DFT results

We ran revPBE on a (0001) slab of D019 Ti<sub>3</sub>In (9.5 Å slab) (remark: doubtful: it includes the strain energy of another functional's geometry) and found that its surface energy is 1.64 J/m^2. When a (010) slab of Nb<sub>3</sub>TiO<sub>8</sub> (Cmmm) (10.4 Å slab) is calculated with MACE-MPA-0 (machine-learned potential), the surface energy is 0.70 J/m^2. We ran LDA on the (11-20) surface of Li5In4 (P-3m1) (9.4 Å film) (remark: doubtful: it includes the strain energy of another functional's geometry) and found that its surface energy is 0.77 J/m^2. We ran PET-OMAD-S (machine-learned potential) on a (100) slab of PdNiGe (P4/nmm) (5.5 Å slab) and found that its surface energy is 1.70 J/m^2. When a (001) slab of WAl<sub>12</sub> (Im-3) (11.3 Å slab) is calculated with PET-OMAD-S (machine-learned potential), the surface energy is 1.29 J/m^2. When a (11-20) slab of InGaAsSb (R3m) (8.5 Å slab) is calculated with PBE (remark: doubtful: it includes the strain energy of another functional's geometry), the surface energy is 0.22 J/m^2. When a (010) slab of W<sub>3</sub>Mo (Immm) (6.7 Å slab) is calculated with PBE (remark: doubtful: it includes the strain energy of another functional's geometry), the surface energy is 3.37 J/m^2. We ran PBE on a (001) slab of beta-silver telluride (P2<sub>1</sub>/c) (11.6 Å slab) and found that its surface energy is 0.31 J/m^2. When a (111) slab of alpha-lithium oxide (10.6 Å slab) is calculated with LDA (remark: doubtful: it includes the strain energy of another functional's geometry), the surface energy is 0.83 J/m^2. When a (101) slab of bismuth oxyselenide (I4/mmm) (3.7 Å slab) is calculated with PBE+D3(BJ) (remark: doubtful: it includes the strain energy of another functional's geometry), the surface energy is 0.71 J/m^2. We ran PBEsol on a (11-20) slab of PbSbAsO<sub>6</sub> (P312) (10.3 Å slab) and found that its surface energy is 0.88 J/m^2. When a (001) slab of zirconium titanate (C2/m) (19.4 Å slab) is calculated with PET-MAD-S 1.6 (machine-learned potential), the surface energy is 1.33 J/m^2. When a (001) slab of germanium antimonide (Fm-3m) (8.6 Å slab) is calculated with optB88-vdW (remark: doubtful: it includes the strain energy of another functional's geometry), the surface energy is 0.47 J/m^2. We ran PBE on a (11-20) slab of Sc<sub>2</sub>OSeTe (R3m) (5.5 Å slab) (remark: doubtful: it includes the strain energy of another functional's geometry) and found that its surface energy is 0.41 J/m^2. We ran PBEsol on a (100) slab of Sc<sub>2</sub>InN<sub>3</sub> (C2/m) (14.4 Å slab) and found that its surface energy is 2.23 J/m^2. We ran RPBE on a (11-20) slab of ScTaC<sub>2</sub> (R-3m) (9.5 Å slab) (remark: doubtful: it includes the strain energy of another functional's geometry) and found that its surface energy is 3.00 J/m^2. When a (100) slab of ZrOSe (P4/nmm) (3.6 Å slab) is calculated with PBE (remark: doubtful: it includes the strain energy of another functional's geometry), the surface energy is 0.29 J/m^2. When the (110) surface of Heusler VMn2Al (Fm-3m) (8.1 Å film) is calculated with PBE (remark: doubtful: it includes the strain energy of another functional's geometry), the surface energy is 2.43 J/m^2. When a (100) slab of Ga<sub>2</sub>AlSb<sub>3</sub> (Imm2) (6.5 Å slab) is calculated with PBEsol, the surface energy is 0.61 J/m^2. We ran r2SCAN on a (010) slab of titanium disilicide (Immm) (8.5 Å slab) and found that its surface energy is 1.86 J/m^2. When a (110) slab of tetrataenite (FeNi) (3.5 Å slab) is calculated with MACE-MPA-0 (machine-learned potential), the surface energy is 2.08 J/m^2. When a (11-20) slab of CdHgS<sub>2</sub> (P3m1) (4.2 Å slab) is calculated with r2SCAN (remark: doubtful: it includes the strain energy of another functional's geometry), the surface energy is 0.27 J/m^2. When the (100) surface of HfZrO4 (Pmmn) (7.1 Å film) is calculated with LDA, the surface energy is 1.41 J/m^2. We ran r2SCAN on a (100) slab of TiSi2-type titanium digermanide (5.0 Å slab) (remark: doubtful: it includes the strain energy of another functional's geometry) and found that its surface energy is 1.47 J/m^2. We ran rigid-ion Morse (force field) on the (100) surface of ZrO2 (Pca21) (10.5 Å film) and found that its surface energy is 2.40 J/m^2. Experimentally, ZrO2 (monoclinic, P21/c) has a mean surface energy of 2.9 J/m² (surface enthalpy, hydrated surface, averaged over facets, calorimetry on nanoparticles). When a (010) slab of HfZrTiN<sub>3</sub> (Imm2) (4.5 Å slab) is calculated with PBE, the surface energy is 1.38 J/m^2. When a (001) slab of alpha-cristobalite silica (5.3 Å slab) is calculated with PBE+D3 (remark: doubtful: it includes the strain energy of another functional's geometry), the surface energy is 1.96 J/m^2. Measurements on SiO2 (amorphous, fused silica) find a mean surface energy of 0.3 J/m² (approximate, solid-vapour). We ran PBEsol on a (100) slab of Hf<sub>2</sub>GeSi<sub>3</sub> (C2) (6.6 Å slab) and found that its surface energy is 1.94 J/m^2. We ran r2SCAN+D4 on a (100) slab of magnesium oxide (P4<sub>2</sub>/mnm) (5.6 Å slab) (remark: doubtful: it includes the strain energy of another functional's geometry) and found that its surface energy is 0.86 J/m^2. Experimentally, MgO (periclase, Fm-3m) has a surface energy of 1.2 J/m² (single crystal, (100) face, 298 K, cleavage). We ran SevenNet-l3i5 (machine-learned potential) on a (001) slab of PtPdTe<sub>4</sub> (P2<sub>1</sub>/c) (6.6 Å slab) and found that its surface energy is 0.12 J/m^2. We ran LDA on a (111) slab of face-centered cubic cobalt (12.2 Å slab) (remark: doubtful: it includes the strain energy of another functional's geometry) and found that its surface energy is 2.63 J/m^2. Measurements on Co (Fm-3m) find a mean surface energy of 1.95 J/m² (solid at melting point). When a (10-10) slab of merenskyite (palladium ditelluride) (17.7 Å slab) is calculated with WC (remark: doubtful: it includes the strain energy of another functional's geometry), the surface energy is 0.63 J/m^2.